crystal, system, method, remark, result
one Fe atom on free-standing pristine monolayer InSe, at its deepest site, r2SCAN+rVV10, -, distance from the sheet's mid-plane 0.00 Å; q_Bader(Fe) -0.01 e; Hirshfeld-partitioned spin magnetization on Fe 2.13 μ_B; net spin moment 2 μ_B; r_min(Fe–In) 2.65 Å
one Na atom on free-standing monolayer h-BN with a single B vacancy whose 3 rim atoms are replaced by O, at the transition state for passing through, r2SCAN+rVV10, -, distance from the sheet's mid-plane 0.00 Å; q_Bader(Na) 0.84 e; Hirshfeld-partitioned spin magnetization on Na 0.11 μ_B; net spin moment 1 μ_B; r_min(Na–O) 1.94 Å; r_min(Na–B) 2.26 Å
individual Mg atom on a free-standing 1H-MoSe₂ membrane with a single-atom Mo vacancy, where it lands, r2SCAN+rVV10, this method missed its lab check, distance from the sheet's mid-plane 0.00 Å
Cu adatom on freestanding 1H-MoS₂ (monolayer) with one Mo atom substituted by Nb, at the transition state for passing through, r2SCAN+rVV10, -, distance from the sheet's mid-plane 0.00 Å; q_Bader(Cu) 0.29 e; Hirshfeld-partitioned spin magnetization on Cu 0.00 μ_B; net spin moment 0 μ_B; r_min(Cu–Nb) 2.21 Å; r_min(Cu–Mo) 2.21 Å
isolated Cr atom on a suspended pristine 1T-HfSe₂ monolayer, where it lands, r2SCAN+rVV10, this method missed its lab check, distance from the sheet's mid-plane 2.34 Å
one W atom on defect-free freestanding single-layer InSe, where it lands, r2SCAN+rVV10, this method missed its lab check, distance from the sheet's mid-plane 4.33 Å
"one Ir atom on free-standing pristine monolayer 1H-MoS2, at 4% biaxial tension", at its deepest site, r2SCAN+rVV10, -, distance from the sheet's mid-plane 1.34 Å; q_Bader(Ir) -0.07 e; Hirshfeld-partitioned spin magnetization on Ir 0.23 μ_B; net spin moment 1 μ_B; r_min(Ir–Mo) 2.22 Å; r_min(Ir–S) 2.26 Å
one S atom on free-standing pristine monolayer h-BN, at the transition state for passing through, r2SCAN+rVV10, bonds of the sheet break open, distance from the midplane of the sheet 1.27 Å; q_Bader(S) -0.46 e; magnetic moment in the PAW sphere of S 0.00 μB; minimum guest-to-sheet sulfur–boron distance r_min 1.76 Å; minimum guest-to-sheet sulfur–nitrogen distance r_min 1.87 Å; maximum displacement d_max of any atom in the sheet 2.21 Å
single Ru atom on freestanding graphene with a divacancy whose 4 edge carbons each bind a single H, at the transition state for passing through, r2SCAN+rVV10, -, distance from the sheet's mid-plane 1.16 Å; q_Bader(Ru) 0.43 e; Hirshfeld-partitioned spin magnetization on Ru 0.00 μ_B; net spin moment 0 μ_B; r_min(Ru–H) 1.92 Å; r_min(Ru–C) 2.02 Å
one Pd atom on free-standing monolayer 1H-TaS2 with one Ta vacancy, at its deepest site, rev-vdW-DF2, -, distance from the sheet's mid-plane 0.00 Å; q_Bader(Pd) 0.30 e; Hirshfeld-partitioned spin magnetization on Pd 0.00 μ_B; net spin moment 0 μ_B; r_min(Pd–S) 2.45 Å
single Sn atom on suspended h-BN monolayer with a tetravacancy centred on one N whose 6 edge atoms are substituted by O, where it lands, r2SCAN+rVV10, this method missed its lab check, distance from the sheet's mid-plane 2.45 Å
one Ni atom on free-standing graphene with a single C vacancy under 6% biaxial tensile strain, where it lands, r2SCAN+rVV10, this method missed its lab check, distance from the sheet's mid-plane 0.69 Å
"one W atom on free-standing pristine monolayer h-BN, at 4% biaxial tension", at the transition state for passing through, r2SCAN+rVV10, -, distance from the sheet's mid-plane 0.47 Å; q_Bader(W) 1.17 e; Hirshfeld-partitioned spin magnetization on W 0.12 μ_B; net spin moment 0 μ_B; r_min(W–N) 1.94 Å; r_min(W–B) 2.00 Å
isolated K atom on a suspended pristine 1T-PtS₂ monolayer, at the transition state for passing through, r2SCAN+rVV10, -, distance from the sheet's mid-plane 0.32 Å; q_Bader(K) 0.75 e; r_min(K–S) 2.77 Å; r_min(K–Pt) 2.82 Å; E_def of the sheet 6.79 eV